Simulation summary

[r2SCAN+rVV10//rev-vdW-DF2] WBr5 on Si-terminated tetragonal WSi2(112) with 6.4 preadsorbed Cl atoms per nm², slab cell with a surface area of 1.24 nm² (remark: the layer has a lower arrangement that the search missed; may include a further rebuilding of the surface; a rough estimate, and no saddle): energy to press the molecule through the layer, relative to the gas = 0.50 eV
[r2SCAN+rVV10//rev-vdW-DF2] Ir(CH2CHCH2)3 adsorbed on Ir(211) with a precoverage of 2.2 CH2CHCH2 nm⁻², slab cell with a surface area of 1.82 nm² (remark: a rough estimate, and no saddle; the path's top lies elsewhere): energy to press the molecule through the layer, relative to the gas = 0.46 eV
[rev-vdW-DF2] Sc(N(CH3)2)3 adsorbed on Al/Sc-terminated Al3Sc(111) precovered with 5.4 C2H5 per nm², slab cell with a surface area of 2.03 nm² (remark: a rough estimate, and no saddle; the path's top lies elsewhere): energy to press the molecule through the layer, relative to the gas = 1.34 eV
[rev-vdW-DF2] Ti(N(CH3)2)2Cl2 adsorbed on Al-terminated γ-TiAl(110) precovered with 7.3 CH3 per nm², slab cell with a surface area of 1.37 nm² (remark: a rough estimate, and no saddle; the path's top lies elsewhere): energy to press the molecule through the layer, relative to the gas = 1.21 eV
[optB88-vdW//rev-vdW-DF2] TaBr5 adsorbate on the Si termination of TaSi2(10-12) with an existing CH3 adlayer (6.5 CH3 nm⁻²), slab cell with a surface area of 1.53 nm² (remark: a rough estimate, and no saddle; the path's top lies elsewhere): energy to press the molecule through the layer, relative to the gas = 1.12 eV
[RPBE//rev-vdW-DF2] SiH2Cl2 adsorbate on the Si termination of NbSi2(10-12) with an existing N(CH3)2 adlayer (3.9 N(CH3)2 nm⁻²), slab cell with a surface area of 1.53 nm² (remark: a rough estimate, and no saddle; the path's top lies elsewhere): energy to press the molecule through the layer, relative to the gas = 1.70 eV